{"formula": "CuAg8", "sg": "P-31m", "xc": "r2SCAN", "bulk resistivity times mean free path along the axis where the product is largest [×10⁻¹⁶ Ω m²]": 9.99}
{"formula": "ZrIn2", "sg": "Cmmm", "xc": "r2SCAN", "bulk resistivity times mean free path along the axis where the product is largest [×10⁻¹⁶ Ω m²]": 33.7}